DFT results

formula & space group & case & theory & remark & net spin moment [μ_B/atom] \\
\hline
Mn$_2$CAs$_2$O$_2$ & C2/m & - & LDA & - & 0.00 \\
MnPdPtO$_6$ & P$\bar{3}$1m & - & HSE06 & not the ground state & 0.33 \\
Co$_2$Pt$_3$Ni$_2$ & I4mm & +2.4% uniaxial strain along [110] & r2SCAN & - & 0.93 \\
Mo$_4$Rh$_3$Ni$_3$ & P3m1 & - & PBEsol & - & 0.06 \\
MgV$_5$O$_{12}$ & C2 & +1% uniaxial strain along [100] & r2SCAN & - & 0.17 \\
Mn$_2$AgSnTe$_4$ & I$\bar{4}$2m & on the lattice of Mn2AgSnSe4 & LDA & - & 0.00 \\
Mn6SiGeC2 & I-42m & +2% biaxial strain in the (001) plane & r2SCAN+rVV10 & - & 1.49 \\
Fe$_5$Pt$_4$Ni & P4/mmm & - & r2SCAN & - & 1.77 \\
Mn2Ni5Co & P3m1 & - & r2SCAN & - & 1.58 \\
EuNi4Sb2 & R-3m & - & PBEsol+SOC & - & 0.98 \\
Ag$_2$Sb$_2$MnTe$_6$ & C2/m & - & LDA & - & 0.32 \\
ReTe$_2$ & P$\bar{3}$m1 & - & r2SCAN+rVV10 & - & 0.50 \\
Mn$_3$Fe$_2$Pd & P3m1 & on the lattice of Mn3Fe2Ni & r2SCAN & doubtful: a control may not isolate what it is meant to, or may not be quite as described & 2.77 \\
Fe$_3$Ni & P2/m & +2% uniaxial strain along [100], other dimensions held & MS1 & - & 2.19 \\
CrPtAl & P6$_3$/mmc & - & PBEsol & not the ground state & 1.03 \\
Fe$_4$Pt$_3$Ni & I4/mmm & - & PBEsol & - & 1.61 \\
SrBaTiVO6 & F-43m & on the lattice of SrBaZrVO6 & LDA & - & 0.08 \\
Ti3NbCo4 & R-3m & - & PBEsol & - & 0.08 \\
Pu2Ir & P-62m & - & rVV10 & - & 3.72 \\
MnPd & P4/mmm & - & r2SCAN & not the ground state & 2.29 \\
NiAl2 & Fm-3m & on the lattice of PdAl2 & HSE06 & - & 0.00 \\
RhCo$_3$Ni$_2$ & Amm2 & - & PBEsol & - & 1.21 \\
MnCo & Cmmm & - & MS-B86bl & not the ground state; doubtful & 0.45 \\
Mn$_6$BSi$_2$ & P$\bar{6}$2m & spins ferromagnetic & SCAN & - & 1.96 \\
Hf6ZrTiP2 & P4/mmm & - & PBEsol & - & 0.06 \\
MnGe2 & P4/mmm & spins ferromagnetic & PBEsol & - & 0.22 \\
Ti3FeO6 & Cmc21 & - & PBEsol+SOC & - & 0.20 \\
Y2Mn3CoGe4 & P-4m2 & - & PBEsol & - & 0.64 \\
FeIr$_2$Zn & R$\bar{3}$m & spins tetrahedral & HSE06 & - & 0.00 \\
TiMnO$_3$ & R3c & - & PBEsol & - & 0.00 \\
Fe$_5$RuPd$_4$ & Cmmm & - & PBEsol & - & 1.45 \\
Fr$_2$CuCl$_5$ & P4/mmm & +1.5% biaxial strain in the (001) plane, other dimensions held & r2SCAN & doubtful: the k-mesh, or the interpolation on it, may be too coarse & 0.16 \\